Calculated properties

Calculations on a Zn atom (bonded to 5 O; 3.93 Å from the defect) at interstitial H (charge -1; as H on metal; nearest metals Zn at 1.6 Å, In at 2.1 Å, In at 2.6 Å, In at 3.0 Å and In at 3.4 Å) in amorphous In-Ga-Zn-O (In:Ga:Zn = 2:1:2) with HSE06 on r²SCAN geometries (remark: such values missed their lab check; a learned potential made the glass; usually not the lowest form at this charge) yield a ⁶⁷Zn quadrupole coupling constant (C_Q) of -25.7 MHz.
With harmonic transition-state theory on RPBE//rev-vdW-DF2, we obtain for the reaction CH3NC(CH3)NCH* → CH3CNCH* + CH3N* on Co/Si-terminated CoSi2(110) a log10(kf/s⁻¹) at 200 °C of 1.7, a log10(kf/s⁻¹) at 300 °C of 3.7, a log10(kf/s⁻¹) at 400 °C of 5.0 and a base-10 logarithm of the per-site reverse rate constant in s⁻¹ at 300 °C and unit coverages of -0.4.
Calculations on the ligand transfer F* + SiBr4 → Br* + SiFBr3, which hands Br to a top Li atom (originally bonded to 5 F) on LiF(100) (1.18 nm² cell) with transition-state theory on ωB97M-V//r²SCAN+rVV10 (remark: r2SCAN+rVV10 missed its lab check on barriers; the saddle may be that of another motion) yield a log10 of the rate per empty site in s⁻¹ for gas-phase reactant at 1 Torr crossing the barrier at 150 °C of -6.0, a log10 of the rate per empty site in s⁻¹ for gas-phase reactant at 1 Torr crossing the barrier at 250 °C of -4.7, a log10 of the rate per empty site in s⁻¹ for gas-phase reactant at 1 Torr crossing the barrier at 350 °C of -3.9, a log10 of the rate constant (s⁻¹) from the adsorbed state at 150 °C of 1.2, a log10 of the rate constant (s⁻¹) from the adsorbed state at 250 °C of 3.3 and a log10 of the rate constant (s⁻¹) from the adsorbed state at 350 °C of 4.8.
With r²SCAN+rVV10, we obtain for GaMe3 adsorbed on fluorinated MgO(111), with 13.1 bridging F per nm² (molecular adsorbate, areal density 1.09 nm⁻²) a closest-contact distance between adsorbate Ga and surface F atoms not bonded to each other of 2.72 Å.